Calculated properties

* W (tungsten) (space group Pm-3n), interstitial B atom (B_{i}), under 1 bar each of B2H6 and H2, if no compound forms: PBEsol on rescaled r2SCAN geometries (remark: the same calculation in r2SCAN missed its lab check on heats of solution) log₁₀ c_eq (dissolved B atoms per host atom, T = 100 °C) -17.1, log₁₀ c_eq (dissolved B atoms per host atom, T = 400 °C) -7.0, log₁₀ c_eq (dissolved B atoms per host atom, T = 800 °C) -2.2
* Nb4N3 (space group I4/mmm), interstitial B atom (B_{i}), under 1 bar each of B2H6 and H2, if no compound forms: r2SCAN+rVV10 on rescaled r2SCAN geometries (remark: not checked against measurements; beyond the dilute limit, so only a formal value) log₁₀ c_eq (dissolved B atoms per host atom, T = 100 °C) 16.3, log₁₀ c_eq (dissolved B atoms per host atom, T = 400 °C) 10.9, log₁₀ c_eq (dissolved B atoms per host atom, T = 800 °C) 8.5
* WC (tungsten carbide) (space group P-6m2), interstitial B atom (B_{i}), under 1 bar each of B2H6 and H2, if no compound forms: r²SCAN (remark: not checked against measurements; beyond the dilute limit, so only a formal value) log₁₀ c_eq (dissolved B atoms per host atom, T = 400 °C) -1.1, log₁₀ c_eq (dissolved B atoms per host atom, T = 800 °C) 1.1